We ran r²SCAN on the (10$\bar{1}$) facet of Zr$_2$NiP (space group No. 11) (spin-paired calculation) and found that its specific surface energy is 1.7 J/m2. When the (100) surface of Ni2GeO4 (space group Fd-3m) is calculated with r²SCAN, the specific surface energy is 1.6 J/m2. When the (010) facet of Mn$_3$Ga$_4$ (space group No. 12) is calculated with r²SCAN, the specific surface energy is 1.2 J/m2. When the (100) facet of CaVSi$_2$O$_6$ (space group No. 15) is calculated with r2SCAN+U, the specific surface energy is 1.6 J/m2.